DFT results

LC-ωPBE run on a Si dangling bond (backed by three O) near the interface of SiO2 on Si(110), 4.3 Å into the amorphous SiO2 from interface 2, total charge 0, reaction: Si• + H2O → Si-OH + H (remark: one path at one site in one model; an end point may not be fully relaxed; more than one step, with one saddle converged; r2SCAN's zero-point terms may not suit the hybrids; not checked against measurements) finished: transition-state energy relative to the isolated neutral dangling bond and gas-phase H2O = 0.48 eV